Calculated properties

When a (11-20) slab of Cs3GaF6 (R-3, no. 148) (6.7-Å-thick slab) is calculated with LDA (remark: doubtful: it includes the strain energy of another functional's geometry), the surface formation energy is 0.30 J/m².
We ran SOGGA on the (0001) surface of Zr3NO (R-3) (15.6 Å film) (remark: doubtful: it includes the strain energy of another functional's geometry) and found that its surface formation energy is 1.86 J/m².
When a (110) slab of La2RuPd (Fm-3m, no. 225) (5.0-Å-thick slab) is calculated with HSE06 (remark: doubtful: it includes the strain energy of another functional's geometry), the surface formation energy is 0.65 J/m².
When a (100) slab of ZrPt7Ge2 (I4/mmm, no. 139) (6.0-Å-thick slab) is calculated with r²SCAN, the surface formation energy is 1.86 J/m².
We ran vdW-DF2 on the (001) surface of Sc6Ru5Ag (Immm) (13.5 Å film) (remark: doubtful: it includes the strain energy of another functional's geometry) and found that its surface formation energy is 1.65 J/m².
We ran GGA-PBEsol on a (001) slab of V2Al3 (P4132, no. 213) (8.3-Å-thick slab) and found that its surface formation energy is 1.84 J/m².
We ran GGA-PBEsol on the (010) surface of Co2PtNi3 (Amm2) (3.9 Å film) (remark: doubtful: the cell's symmetry or starting geometry may have kept it from a lower structure) and found that its surface formation energy is 2.63 J/m².
We ran GGA-PBEsol on a (010) slab of LaAuIn (Pnma, no. 62) (9.6-Å-thick slab) and found that its surface formation energy is 1.01 J/m².
When a (11-20) slab of ordered V2In0.5Ga0.5C (P-6m2, no. 187) (7.4-Å-thick slab) is calculated with HSEsol (remark: doubtful: it includes the strain energy of another functional's geometry), the surface formation energy is 2.74 J/m².
We ran rigid-ion Morse (force field) on a (010) slab of Mg2SiO4 (Fddd, no. 70) (4.7-Å-thick slab) and found that its surface formation energy is 0.94 J/m².
When the (010) surface of SrZnSn2 (P21/m) (13.5 Å film) is calculated with GGA-PBEsol, the surface formation energy is 0.62 J/m².
We ran MACE-MPA-0 (machine-learned potential) on the (110) surface of Ti2Fe (I4/mmm) (6.3 Å film) and found that its surface formation energy is 1.93 J/m².
We ran WC on a (100) slab of SrCa2Pd2 (P4/mbm, no. 127) (7.9-Å-thick slab) (remark: doubtful: it includes the strain energy of another functional's geometry) and found that its surface formation energy is 0.79 J/m².
We ran PET-MAD-S 1.6 (machine-learned potential) on a (11-20) slab of ZrCuSn (P-6m2, no. 187) (6.6-Å-thick slab) and found that its surface formation energy is 1.62 J/m².
When a (110) slab of TiNbVIr (F-43m, no. 216) (6.5-Å-thick slab) is calculated with r²SCAN, the surface formation energy is 2.61 J/m².
When a (010) slab of BaWN3 (C2/m, no. 12) (7.7-Å-thick slab) is calculated with GGA-PBEsol, the surface formation energy is 0.73 J/m².